Calculated properties

cubic ZnTe, Ni atom occupying a Zn lattice site (NiZn), net spin 2 μB at charge 0 and 1 μB at charge -1 / DFT (r2SCAN) (remark: this method missed its lab check) / (0/-) thermodynamic transition level above the valence band edge: 0.89 eV / (0/-) thermodynamic transition level below the conduction band edge: 0.91 eV
bixbyite In2O3, Mg atom occupying an In lattice site next to a vacancy on the In sublattice (MgIn–VIn), on the In site with 6 O neighbours at a mean 2.18 Å and the In site with 6 O neighbours at a mean 2.19 Å, net spin 0 μB at charge -2 and 1 μB at charge -3, in a metastable form at charge -2 / HISS (remark: one charge is never the lowest (negative U); the pair isn't bound at some charges; this method missed its lab check) / (2-/3-) thermodynamic transition level above the valence band edge: 2.73 eV / (2-/3-) thermodynamic transition level below the conduction band edge: 0.81 eV
wurtzite AlN, Sc atom occupying an Al lattice site next to a Zr atom occupying an Al lattice site (ScAl–ZrAl), in its lowest form at each charge / DD-r2SCAN (remark: its two charges lie on unlike sites or axes; not checked against measurements) / (0/-) thermodynamic transition level above the valence band edge: 5.34 eV / ∂(ε(0/-1) − E_VBM)/∂P: 2 meV/GPa / pressure dependence of the (0/-1) level depth below E_C, d(E_C − E_T)/dP: 41 meV/GPa
zircon (ZrSiO4), Y atom occupying a Zr lattice site (YZr), net spin 2 μB at charge +1 and 1 μB at charge 0 / hybrid DFT (HSE06) / (+/0) thermodynamic transition level above the valence band edge: 0.05 eV / (+/0) thermodynamic transition level below the conduction band edge: 6.41 eV
quartz (SiO2) in P3_221, trigonal, Mg atom occupying a Si lattice site next to a Sn atom occupying a Si lattice site (MgSi–SnSi), in its lowest form at each charge / DFT (r2SCAN) (remark: not checked against measurements) / (-/2-) thermodynamic transition level above the valence band edge: 2.57 eV / ∂(ε(-1/-2) − E_VBM)/∂P: 46 meV/GPa / pressure dependence of the (-1/-2) level depth below E_C, d(E_C − E_T)/dP: 47 meV/GPa
tetragonal rutile SnO2, N atom occupying an O lattice site (NO), net spin 0 μB at charge +5 and 1 μB at charge +4 / HISS (remark: it has rearranged away from the named sites; the same atoms are lower as another defect; an unsure charge correction; this method missed its lab check) / (5+/4+) thermodynamic transition level above the valence band edge: 0.79 eV / (5+/4+) thermodynamic transition level below the conduction band edge: 3.26 eV
MgZnSe2 in P-4m2, vanadium (V, which isn't a vacancy) on Zn's site, an ordered alloy / DD-RSH-CAM (remark: less sure for a partly filled d or f shell; this method missed its lab check) / (+/0) thermodynamic transition level above the valence band edge: 1.61 eV / (+/0) thermodynamic transition level below the conduction band edge: 2.15 eV
α-quartz GeO2 in P3121, N on O's site, net spin 1 μB at charge +2 and 2 μB at charge +1, in a metastable form at charge +1 / hybrid DFT (HSE06) (remark: it has rearranged away from the named sites; the same atoms are lower as another defect) / (2+/+) thermodynamic transition level above the valence band edge: 2.69 eV / (2+/+) thermodynamic transition level below the conduction band edge: 2.90 eV
ordered Hf0.5Zr0.5O2 in P2_1, monoclinic, Rh atom occupying a Zr lattice site (RhZr), an ordered alloy / hybrid DFT (HSE06) (remark: less sure for a partly filled d or f shell; the host's gap may be too narrow) / (2-/3-) thermodynamic transition level above the valence band edge: 4.16 eV / (2-/3-) thermodynamic transition level below the conduction band edge: 1.57 eV
orthorhombic N2 O1 Si2 in Cmc2_1, orthorhombic, Cr atom occupying a Si lattice site (CrSi), net spin 2 μB at charge 0 and 3 μB at charge -1 / DFT (r2SCAN) (remark: this method missed its lab check) / (0/-) thermodynamic transition level above the valence band edge: 2.99 eV / (0/-) thermodynamic transition level below the conduction band edge: 2.64 eV
F/2H-WSe2 (adatom on a free-standing monolayer, ε_xx = ε_yy = +4%) / r2SCAN+rVV10 + SOC (remark: such values missed their lab check) / (0/-) thermodynamic transition level above the valence band edge: 0.46 eV / (0/-) thermodynamic transition level below the conduction band edge: 0.50 eV / ε(0/-1) vs. vacuum: -4.80 eV
monoclinic As2Se3 in P2_1/c, monoclinic, interstitial O (O_{i}) / hybrid DFT (HSE06) (remark: a lower state may be missing; the guest may have taken a host atom's site; this method missed its lab check) / (2+/0) thermodynamic transition level above the valence band edge: 0.36 eV / (2+/0) thermodynamic transition level below the conduction band edge: 1.68 eV
cubic ordered Ga0.75Al0.25P in P-43m, cubic, interstitial C (C_{i}), an ordered alloy / DD-RSH-CAM (remark: a lower state may be missing; this method missed its lab check) / (2+/+) thermodynamic transition level above the valence band edge: 0.32 eV / (2+/+) thermodynamic transition level below the conduction band edge: 2.06 eV / (+/0) thermodynamic transition level above the valence band edge: 0.86 eV / (+/0) thermodynamic transition level below the conduction band edge: 1.52 eV / (0/-) thermodynamic transition level above the valence band edge: 1.51 eV / (0/-) thermodynamic transition level below the conduction band edge: 0.87 eV
beta-Ga2O3, N atom occupying an O lattice site next to a Zn atom occupying a Ga lattice site (NO–ZnGa), in its lowest form at each charge / DFT (r2SCAN) (remark: the pair may not be bound; its two charges lie on unlike sites or axes; not checked against measurements) / (0/-) thermodynamic transition level above the valence band edge: 1.12 eV / ∂(ε(0/-1) − E_VBM)/∂P: 0 meV/GPa / pressure dependence of the (0/-1) level depth below E_C, d(E_C − E_T)/dP: 45 meV/GPa
triclinic ordered GeSe0.25S0.75 in P-1, triclinic, Rh atom occupying a Ge lattice site (RhGe), an ordered alloy, on the 2i site with 2 S + 1 Se neighbours at a mean 2.48 Å / DD-RSH-CAM (remark: a lower state may be missing; less sure for a partly filled d or f shell; a charge may not be stable) / (-/3-) thermodynamic transition level above the valence band edge: 1.34 eV / (-/3-) thermodynamic transition level below the conduction band edge: 0.23 eV
yttrium aluminum garnet (Y3Al5O12), vanadium atom occupying an Y lattice site / G0W0 from r2SCAN + r2SCAN relaxation energies (remark: less sure for a partly filled d or f shell; the host's gap may be too narrow; not converged with the cell's size; not checked against measurements) / (2+/+) thermodynamic transition level above the valence band edge: 1.38 eV